DFT results

We ran DFT (r2SCAN) on a nanosheet of SnTiSSe3 (+2% uniaxial strain along a shortest lattice vector) and found that its 2D uniaxial stress σ (positive in tension) is 1.338 N/m.

When a nanosheet of MoS3 (-0.75% uniaxial strain along a shortest lattice vector) is calculated with DFT (PBE), the 2D uniaxial stress σ (positive in tension) is -0.277 N/m.

When a nanosheet of SnZrS2Se2 (-2% uniaxial strain along a shortest lattice vector) is calculated with DFT (PBEsol), the 2D uniaxial stress σ (positive in tension) is -1.490 N/m.

We ran PBE+D3(BJ)+U on a nanosheet of SnCuO2 (+2% uniaxial strain along a shortest lattice vector) and found that its 2D uniaxial stress σ (positive in tension) is 1.006 N/m.